Calculated properties

## Zn2CdMgBa2Se6 (C2/m)
DFT-PBEsol results
average volume per atom: 25 Å3/atom

## Zn2MgBa (Fm-3m)
DFT-HSE06 results
computed bandgap energy: 0.0 eV